{"formula": "BaSrHgAs₂", "sg": "P3m1, no. 156", "case": "uniaxial strain ∥ [11̄00]: +4.5%, transverse dimensions constant", "xc": "PBE", "remark": "doubtful", "average DOS within approximately ±0.2 eV of the Fermi level [states/eV per atom]": 0.131}
{"formula": "Cd2FeClBr5", "sg": "P3m1", "case": "-0.75% biaxial strain in the (0001) plane", "xc": "rVV10", "average DOS within approximately ±0.2 eV of the Fermi level [states/eV per atom]": 0.389, "spin polarization around the Fermi energy [%]": -100, "largest single-site spin moment (m_max) [μ_B]": 3.487, "strain energy [meV atom⁻¹]": 0.582, "average in-plane stress (tensile positive) [GPa]": -0.489}
{"formula": "Ta2TiC3", "sg": "P-3m1", "case": "-2.4% uniaxial strain along [0001]", "xc": "PBE", "average DOS within approximately ±0.2 eV of the Fermi level [states/eV per atom]": 0.313, "strain energy [meV atom⁻¹]": 9.227, "uniaxial stress σ (positive in tension) [GPa]": -11.16}
{"formula": "SnGeSi₂N₄", "sg": "I4̄, no. 82", "case": "P = 8 GPa", "xc": "PBEsol", "average DOS within approximately ±0.2 eV of the Fermi level [states/eV per atom]": 0.092}